First-principles data

Compound & System & Functional & Remark & Result \\
\hline
H/Si(001)-(2×1) surface & reaction GeH3SiH3(g) + H* → GeH3* + SiH4(g) (exchange with a surface group; the molecule's Ge atom gives one of its own H atoms to the leaving group, and takes the surface's) at a surface Ge atom next to Ge, 2.36 nm² cell & HSE06-D3(BJ)//r2SCAN+rVV10 with a CCSD(T) cluster correction & not checked against measurements & activation barrier (from the adsorbed state) 1.75 eV; transition-state energy (relative to the separated reactants) 1.27 eV; reverse barrier (from the adsorbed products) 2.01 eV; overall barrier (largest rise from any state to a later one, desorption included) 1.75 eV \\
hexagonal wurtzite ZnO(0001) surface hydroxylated with 5.6 bridge-bonded OH per nm² & reaction O-H* + Hf(NEtMe)4 → O-Hf(NEtMe)3* + HNEtMe (first ligand exchange), 1.08 nm² cell & rev-vdW-DF2//r2SCAN+rVV10 & r2SCAN+rVV10 missed its lab check on barriers; crowded by its periodic images; other bonds change too; the polar slab has an unscreened field & activation barrier (from the start of the path) 0.20 eV; transition-state energy (relative to the separated reactants) -2.23 eV; reverse barrier (from the adsorbed products) 0.65 eV \\
α-cristobalite SiO2(101) with 4.9 F per nm² & ligand transfer F* + AlCl3 → Cl* + AlFCl2, which hands Cl to a top Si atom (originally bonded to 3 O and 1 F), 1.63 nm² cell & RPBE//r2SCAN+rVV10 & r2SCAN+rVV10 missed its lab check on barriers; a higher saddle may lie on the way & activation barrier (from the adsorbed state) 0.92 eV; transition-state energy (relative to the separated reactants) 0.93 eV; reverse barrier (from the adsorbed products) 0.63 eV; overall barrier (largest rise from any state to a later one, desorption included) 0.93 eV \\
clean germanium (111) surface with a 2×2 array of adatoms & reaction SiH2Cl2(g) → SiH2Cl* + Cl* (dissociative adsorption; SiH2Cl goes to the Ge rest atom and Cl to the Ge adatom) at an adatom and the nearest rest atom (bare Ge and bare Ge), 1.66 nm² cell & r2SCAN+rVV10 & this method missed its lab check on barriers & activation barrier (from the adsorbed state) 0.46 eV; transition-state energy (relative to the separated reactants) 0.08 eV; reverse barrier 1.10 eV; overall barrier (largest rise from any state to a later one) 0.46 eV \\
β-phase Si$_3$N$_4$ (0001) surface functionalized with NH$_2$ at 6.0 groups/nm² and NH at 6.0 groups/nm² & etch step (*N)2SnF2 + HCl(g) → (*N)SnClF2 + *NH (HCl breaking the Sn-N back bond; once the site has reacted with 1 HF; Sn in place of the reacting Si atom; the site also has a dative bond to *NH2), 1.50 nm² cell & RPBE//r2SCAN+rVV10 & r2SCAN+rVV10 missed its lab check on barriers; a higher saddle may lie on the way; a lower adsorbed state, with the proton already passed, may exist; a proton is already shared or passed in the adsorbed state & activation barrier (from the adsorbed state) 3.50 eV \\
Si(111), with one H on each top Si atom & etch step (*Si)GeBr3 + HF(g) + H2O(g) → *SiH + GeBr3F(g) + H2O(g) (HF breaking the last Ge-Si back bond, with H2O as the proton's relay), 1.15 nm² cell & RPBE//r2SCAN+rVV10 & r2SCAN+rVV10 missed its lab check on barriers & activation barrier (from the adsorbed state) 2.91 eV; transition-state energy (relative to the separated reactants) 2.60 eV; reverse barrier (from the adsorbed products) 2.76 eV \\
hydroxyl-terminated α-Al$_2$O$_3$(0001), 15.3 bridging OH per nm² & reaction O-H* + O-SiH2(NEt2)* → (O)2SiH2* + HNEt2 (later ligand exchange; following O-H* + SiH2(NEt2)2 → O-SiH2(NEt2)* + HNEt2; the grafted Si is bonded to one O of the surface), 1.37 nm² cell & rev-vdW-DF2//r2SCAN+rVV10 & r2SCAN+rVV10 missed its lab check on barriers; a higher saddle may lie on the way & activation barrier 0.76 eV; reverse barrier (from the adsorbed products) 0.35 eV \\
amorphous HfO$_2$ film surface with an areal OH density of 6.7/nm² & reaction C4H12NOSi* + H2O → C4H13NOSi + OH* at a full inhibitor layer of bis(dimethylamino)dimethylsilane (bound by SiMe2(NMe2)2 + H* → SiC4H12N* + C2H7N; 1.7 per nm²), 1.19 nm² cell & ωB97M-V//r2SCAN+rVV10 & r2SCAN+rVV10 missed its lab check on layers' densities and losses; one patch of a glass that a learned potential made & activation barrier (from the adsorbed state) 0.56 eV; transition-state energy (relative to the separated reactants) -0.02 eV; reaction energy (from the separated reactants to the adsorbed products) -0.11 eV; reaction energy (from the separated reactants to the separated products) 1.01 eV; desorption energy of the gaseous product 1.12 eV \\
H-covered 4H-SiC(0001) with bilayer steps & reaction SiCl2(g) + H* → SiHCl2* (insertion in a surface bond) at a surface C atom at a step's edge, 2.62 nm² cell & r2SCAN+rVV10 & not checked against measurements & activation barrier (from the adsorbed state) 2.05 eV; transition-state energy (relative to the separated reactants) 1.63 eV; reverse barrier 2.98 eV; overall barrier (largest rise from any state to a later one) 2.05 eV \\
bare bixbyite In$_2$O$_3$(111) slab & etch step CH3Cl(g) → CH3 (on 1 O) + Cl (on 2 In) (CH3Cl breaking its C-Cl bond), 1.78 nm² cell & HSE06-D3(BJ)//r2SCAN+rVV10 & not checked against measurements & activation barrier (from the adsorbed state) 1.74 eV; transition-state energy (relative to the separated reactants) 0.94 eV; reverse barrier 2.88 eV \\
bare Mo(110) & reaction W(CO)6 → W(CO)5* + CO* (dissociative adsorption), 1.12 nm² cell & r2SCAN+rVV10 & this method missed its lab check on barriers & activation barrier (from the adsorbed state) 0.07 eV; transition-state energy (relative to the separated reactants) -5.24 eV; reverse barrier 0.52 eV \\
clean (111) surface of copper & reaction CF3COOH → O2CCF3* + H*, 0.88 nm² cell & rev-vdW-DF2//r2SCAN+rVV10 & r2SCAN+rVV10 missed its lab check on barriers & activation barrier (from the adsorbed state) 0.53 eV; transition-state energy (relative to the separated reactants) 0.13 eV \\
H-terminated Al$_{0.25}$Ga$_{0.75}$N(000$\bar{1}$) & reaction Mg(C5H5)2(g) + H* → MgC5H5* + C5H6(g) (exchange with a surface group; the molecule's C atom bonds to the surface group's H atom, and the rest of the molecule stays on the surface) at a surface N atom, H on three top atoms in four, 1.04 nm² cell & HSE06-D3(BJ)//r2SCAN+rVV10 & not checked against measurements; crowded by its periodic images; one random arrangement of the alloy & activation barrier (from an intermediate) 1.53 eV; transition-state energy (relative to the separated reactants) 0.20 eV; reverse barrier (from an intermediate) 0.73 eV \\
uncovered monoclinic WO$_3$ (001) & etch step HCl(g) → Cl (on 1 W) + H (on 1 O) (HCl splitting its H-Cl bond, starting over W and O), 1.08 nm² cell & rev-vdW-DF2//r2SCAN+rVV10 & not checked against measurements & activation barrier (from the adsorbed state) 0.03 eV; transition-state energy (relative to the separated reactants) -0.50 eV; reverse barrier 0.03 eV; overall barrier (largest rise from any state to a later one) 0.03 eV \\
bare (100) face of TiN & reaction InMe3 → C3H8In* + H* (by C-H scission, on the surface's metal atoms; InMe3 = trimethylindium), 1.16 nm² cell & optB88-vdW//r2SCAN+rVV10 & r2SCAN+rVV10 missed its lab check on barriers & activation barrier (from the adsorbed state) 1.81 eV; transition-state energy (relative to the separated reactants) 0.54 eV \\
clean GaN(000$\bar{1}$) with a 2×2 Ga-adatom reconstruction & reaction CH4(g) → CH3* + H* (dissociative adsorption; CH3 goes to the Ga adatom and H to the N rest atom) at an adatom and the nearest rest atom (bare Ga and bare N), 1.05 nm² cell & RPBE//r2SCAN+rVV10 & r2SCAN+rVV10 missed its lab check on barriers & activation barrier (from the adsorbed state) 1.15 eV; transition-state energy (relative to the separated reactants) 1.23 eV; reverse barrier 3.35 eV; overall barrier (largest rise from any state to a later one) 1.23 eV \\